Simulation summary

Co3Nb2NiSi4 (#21)
functional: rMS-RPBEl
formation energy per atom: -0.54 eV per atom

CsLaSe2 (#164)
functional: DFT (r2SCAN)
CBM effective mass: 0.64 m_e

ordered LiSr0.5Ca0.5Sb (#164)
functional: PET-MAD-S 1.6 (machine-learned potential)
elastic modulus C44: 29.12 GPa
Poisson's ratio (Hill): 0.187
aggregate compressional wave velocity V_P: 4.267 km s⁻¹
S-wave velocity of the polycrystalline material: 2.648 km s⁻¹
θ_D from elastic constants: 292.3 K

SiGe (I213)
functional: hybrid DFT (HSE06)
computed bandgap energy: 0.00 eV
observed: Si0.5Ge0.5 (alloy, amorphous): optical gap = 1.43 eV (film, hydrogenated a-Si,Ge:H, about 50 at.% Ge, magnetron sputtered, Tauc plot)

ordered ZrTa0.5Nb0.5O4F (#3), +2.25% biaxial strain in the (001) plane
functional: PET-OMAD-S (machine-learned potential)
remark: without LO-TO splitting
highest-frequency Γ mode without LO–TO splitting: 884 1/cm

GeS2 (germanium disulfide) (#58)
functional: PET-MAD-S 1.6 (machine-learned potential)
lowest ω_opt(Γ) (< 0 if imaginary): -121.2 1/cm

Al2B2GaN5 (#119)
functional: DFT (r2SCAN)
crystallographic density D_x: 4.132 g/cm^3
average nearest-neighbor distance: 1.741 Å
unit-cell edge length a: 2.864 Å
lattice constant c: 21.10 Å
mean bond length between the B site and its 4 nearest neighbours: 1.665 Å

ordered Hf1.5Ti0.5Pd (#99)
functional: DFT (LDA)
density of states within about 0.2 eV of the Fermi energy: 0.628 states/eV per atom

Cu8Ru (#139)
functional: HISS
atomic volume: 12.1 A^3/atom

BaPb2S3 (#71)
functional: DFT-PBEsol
atomic volume: 27.7 A^3/atom

Al2In2N2PAs (Pmm2)
functional: TM
atomic volume: 17.6 A^3/atom

AsGa5N2P2 (#160)
functional: DFT-PBEsol
formation energy per atom: -0.20 eV per atom

ordered LaSe0.75S0.25 (#221), on the lattice of Y4Se3S
functional: DFT (r2SCAN)
average nearest-neighbor distance: 2.853 Å
mean bond length between the La site and its 6 nearest neighbours: 2.853 Å

C2NNbW2 (#38)
functional: HISS
θ_D from elastic constants: 726.4 K

C3H12GaN (R3m)
functional: PET-MAD-S 1.6+D3(BJ) (machine-learned potential)
formation energy per atom: -0.09 eV per atom

CaMg3 (#194), on the lattice of Mg3Y
functional: DFT-PBEsol
computed bandgap energy: 0.00 eV

ordered Sn0.5Si0.5O2 (#17)
functional: MS2
computed lowest direct band-gap energy E_dir: 3.369 eV

H6HfK2 (#189)
functional: DFT-PBEsol
atomic volume: 12.2 A^3/atom

Y2Sc2GaN5 (Immm)
functional: DFT (r2SCAN)
atomic volume: 12.5 A^3/atom

AlB5P5As (Pm), +1% uniaxial strain along [010]
functional: PET-OMat-S (machine-learned potential)
lowest ω_opt(Γ) (< 0 if imaginary): 86.07 1/cm

MgGeN2 (magnesium germanium nitride) (#166), -3% biaxial strain in the (10-10) plane, other dimensions held
functional: DFT (r2SCAN)
E_strain: 31.74 meV/atom
average in-plane stress (tensile positive): -18.79 GPa

AgI6LaNa2 (#164)
functional: hybrid DFT (HSE06)
remark: without LO-TO splitting
highest-frequency Γ mode without LO–TO splitting: 157 1/cm

HIRb2 (#123)
functional: DFT (r2SCAN)
remark: doubtful: the cell and its end members may not have kept one structure
enthalpy of mixing ΔH_mix from the Fm-3m end members RbI and RbH: 113.5 meV/atom

C4NbV4 (#87)
functional: hybrid DFT (HSE06)
density of states within about 0.2 eV of the Fermi energy: 0.471 states/eV per atom